Computed values

formula  system  functional  remark  result
interstitial H in non-crystalline Ga-Zn oxide of metal ratio Ga:Zn = 2:1  168-atom sample no. 1, Fermi level at the conduction band minimum, against ½H2  HSE06 (relaxed in HSE06)  a learned potential made the glass; not checked against measurements  formation energy at the most stable site (charge +1) -0.20 eV; formation energy at the most stable site (charge -1, counting only the hydride at -1) -0.06 eV
gas-phase dissociative ionization e⁻ + SbCl2(NHMe) → SbCl(NHMe)⁺ + Cl + 2 e⁻  -  ωB97M-V//ωB97X-D3(BJ)  not checked against measurements  thermochemical threshold energy at 0 K 10.55 eV